Calculated properties

The reaction [C6H6N]* + MoO2Cl2 → Cl* + [C6H6N]MoO2Cl at a full inhibitor layer of aniline (bound by aniline + OH* → C6H6N* + H2O; 4.3 per nm²), less one molecule per cell, on a-InGaZnO$_4$ slab with 6.9 surface OH per nm² (1.16 nm² cell, gas at 10 Pa) was studied in transition-state theory on optB88-vdW//r2SCAN+rVV10 (remark: not checked against measurements; an unconfirmed saddle; one patch of a glass that a learned potential made; the slab has a lower form; with estimated vibrations), where its Arrhenius activation energy of the reaction from the adsorbed state at 400 °C equals 0.96 eV, its log10 k$_{fwd}$ (k$_{fwd}$ in s⁻¹, adsorbed reactant) at 400 °C equals 6.1 and its log10 of the reactive sticking probability at 400 °C equals -6.7.